Calculated properties

Q: What does HSE06 give for Heusler TiCo2Ge (with the lattice vectors of TiCo2Si)?
A: The density of states within about 0.2 eV of the Fermi level is 0.122 states/eV per atom, the spin polarisation near the Fermi level is 100 % and the largest spin moment on one atom is 1.364 μB.

Q: What does HSE12s give for Ta2W4Mo in R-3m, No. 166?
A: The lowest optical phonon at the zone centre (negative if imaginary) is 138.5 cm⁻¹.